Computed values

## non-crystalline Ga-Zn oxide of metal composition Ga:Zn = 1:5, O atom (bonded to 1 Ga and 2 Zn; 3.29 Å from the defect) at interstitial H (charge +1; as a hydroxyl; nearest metals Zn at 2.5 Å, Zn at 2.5 Å, Ga at 2.7 Å, Zn at 2.9 Å and Zn at 3.3 Å)
r2SCAN meta-GGA results
remark: such values missed their lab check; a learned potential made the glass
¹⁷O QCC (C_Q): 5.53 MHz
EFG asymmetry parameter η: 0.14

## amorphous InGaZnO$_{4}$ generated with a cooling rate of 3 K/ps, O atom (bonded to 1 In and 2 Ga; 2.96 Å from the defect) at an O vacancy (charge 0; the missing O was bonded to 1 In, 1 Ga and 1 Zn; nearest metals Zn at 1.5 Å, In at 1.6 Å, Ga at 2.6 Å, Ga at 3.3 Å and In at 3.7 Å)
HSE06 on r2SCAN geometries results
remark: such values missed their lab check; a learned potential made the glass; the sign means little, as η is near 1
¹⁷O QCC (C_Q): -4.47 MHz